Computed values

Calculations on the (110) surface of MgSnP2 [I-42d] with r²SCAN+rVV10 yield an IP of 5.69 eV. With DFT (r2SCAN), we obtain for a (113)-oriented tetragonal La2ZnO4 surface [P42/ncm, #138] an IP of 4.33 eV. Calculations on a (201)-oriented tetragonal BaNbO2N surface [P4/mmm, #123] with r²SCAN+rVV10 yield an IP of 4.64 eV. Calculations on a (110)-oriented orthorhombic Pr2Ti3O8Cl2 surface [Pbcn, #60] with DFT (r2SCAN) (remark: 4f levels left out) yield an IP of 6.81 eV. With DFT (r2SCAN), we obtain for a (001)-oriented tetragonal Ca4CdO5 surface [I4/m, #87] an IP of 4.40 eV. With r²SCAN+rVV10, we obtain for a (011)-oriented orthorhombic Y2TeS2 surface [Immm, #71] an IP of 5.93 eV. With r²SCAN+rVV10, we obtain for a (101)-oriented orthorhombic BiOS surface [Cmce, #64] an IP of 4.81 eV. With r²SCAN+rVV10, we obtain for a (001) slab of tetragonal AgInTe2 (silver indium telluride) [P-4m2, #115] an IP of 5.20 eV. Calculations on the (001) surface of CsSmW2O8 [C2/c] with DFT (r2SCAN) (remark: 4f levels left out) yield an IP of 6.81 eV. With r²SCAN+rVV10, we obtain for a (100)-oriented orthorhombic Cu2GeTe2S surface [Cmc21, #36] an IP of 4.68 eV. Calculations on a (10-1)-oriented monoclinic double perovskite Sr2YbNbO6 surface with r²SCAN+rVV10 yield an IP of 5.42 eV. With DFT (r2SCAN), we obtain for a (11-20)-oriented rhombohedral Sr4PtO6 surface [R-3c, #167] an IP of 3.26 eV. Calculations on the (010) surface of SrLaZnRuO6 [Pc] with DFT (r2SCAN) yield an IP of 5.21 eV. Calculations on the (11-1) surface of VO2(M1) [P21/c] with r²SCAN+U+rVV10 yield an IP of 6.44 eV. With DFT (r2SCAN), we obtain for a (11-20)-oriented rhombohedral ordered ZnTe0.2Se0.8 surface [R3m, #160] an IP of 5.68 eV. With r²SCAN+rVV10, we obtain for the (10-11) surface of SrAgBi [P63/mmc] an IP of 2.92 eV.